First-principles data

crystal & space group & system & theory & remark & result \\
\hline
4H-SiC & P63mc & Se on C's site, 4H polytype, charge 0, on the C site with 4 Si at 1.88 to 1.90 Å, atom: C with 4 Si at 1.84 to 1.90 Å, 3.2 Å from the defect & HSE06 ΔSCF on r2SCAN geometries & such values missed their lab check & C 1s BE shift referenced to the same crystallographic site in the pristine host 0.31 eV; C 1s binding energy minus its site-averaged value in the defect-free lattice 0.29 eV \\
hydroxylated monoclinic HfO$_2$($\bar{1}$11) slab carrying 2.3 terminal OH groups, 2.3 bridging OH groups and 2.3 H$_2$O molecules per square nanometer of surface & - & C atom (in C6H18N3Sn; bonded to 3 H and N; one of 6 alike) of the adsorbed product of the step O-H* + Sn(NMe2)4 → O-Sn(NMe2)3* + HNMe2, surface coverage 0.76 nm⁻² & r2SCAN ΔSCF on r2SCAN+rVV10 geometries & not checked against measurements; the product may have lower forms & shift in C 1s binding energy from that of C bonded to 3 H and N in tetrakis(dimethylamido)tin(IV) vapour -1.11 eV; initial-state C 1s binding-energy shift vs. C bound to 3 H and N in gas-phase TDMASn 0.08 eV; final-state contribution to the C 1s core-level shift vs. C bonded to 3 H and N in gas-phase Sn(NMe2)4 -1.19 eV \\
pristine palladium (111) substrate & - & C atom (in C2H5Zn; bonded to 2 H, C and Zn) of the adsorbed product of the step ZnEt2 → ZnEt* + Et*, surface coverage 0.95 nm⁻² & PBEsol ΔSCF on r2SCAN+rVV10 geometries & not checked against measurements; the product may have lower forms & core-level C 1s binding-energy shift (relative to C bonded to 2 H, C and Zn in gaseous ZnEt2, after adding the adsorbate-free surface's work function) -1.20 eV \\
pristine GaAs (110) facet & - & C atom (bonded to 3 H and N; C-N 1.47 Å; one of 2 alike) of intact adsorbed Sn(NMe2)4, surface coverage 0.74 nm⁻² & PBEsol ΔSCF on r2SCAN+rVV10 geometries & not checked against measurements; partly dissociated, with a bond stretched by over 18% & shift in C 1s binding energy from that of C bonded to 3 H and N in tetrakis(dimethylamido)tin(IV) vapour -0.92 eV \\